r2SCAN meta-GGA predicts that RbCoMnSe3 in P21/m has a net magnetization of 0.00 μ_B/atom.
r2SCAN+rVV10 predicts that FrHgCmSe3 in Cmcm has a hole eff. mass (a direction) of 0.43 m_e, a hole effective mass along the c axis of 1.9 m_e and a hole effective mass along the b axis of 4.5 m_e.
r2SCAN meta-GGA predicts that CaZnAs in C2/m has an incompressibility of 56 GPa.
r2SCAN meta-GGA gives ScPd5Al4 in P4/mmm a Drude plasma frequency of 6.40 eV, an RMS Fermi velocity of 7.30 ×10⁵ m/s, a ρλ of 9.52 ×10⁻¹⁶ Ω m², a lowest plasma frequency ωp of 5.29 eV, a maximum plasma frequency of 6.90 eV and a ρ0λ along the best axis of 8.38 ×10⁻¹⁶ Ω m².
HSE06 hybrid DFT predicts that Sc2Cr2O7 in C2/m has a computed E_gap of 3.44 eV.
r2SCAN with spin–orbit coupling gives rubidium tetraiodozincate in P2_1/m a magnitude of the valence-band spin splitting of 0.00 meV, a valence-band spin-splitting coefficient α of 0.00 eV Å, a conduction-band spin splitting of 0.00 meV and a conduction-band spin-splitting constant α of 0.00 eV Å.
r2SCAN meta-GGA gives NbWPd6 in Pmm2 an ε″ (interband, 3 eV) of 30 and an ε″ (interband, 5 eV) of 7.8.
r2SCAN+rVV10 gives C12H14O4S in P2_1 a main component Vzz of the EFG tensor at S of -19.0 ×10²¹ V/m², an asymmetry parameter η of the S EFG tensor of 0.25, an absolute value of the nuclear quadrupole coupling constant of sulfur of 31.9 MHz and a highest S NQR frequency of 16.1 MHz.
r2SCAN meta-GGA gives VWFe in P4/nmm a main component Vzz of the EFG tensor at Fe of -2.91 ×10²¹ V/m² and an asymmetry parameter η of the Fe EFG tensor of 0.00.
r2SCAN meta-GGA gives Fe3CuAl4 in P4/mmm an electronic density of states at the Fermi level N(EF) of 0.47 per eV per atom.
r2SCAN meta-GGA gives SrAg3Au in I4mm an average Bader volume of Sr of 19.6 Å^3, an average Bader volume of Ag of 22.5 Å^3 and an average Bader volume of Au of 27.4 Å^3.
r2SCAN meta-GGA gives Fr3Rb2AtO6 in C2/m an E_form of -1.16 eV atom⁻¹.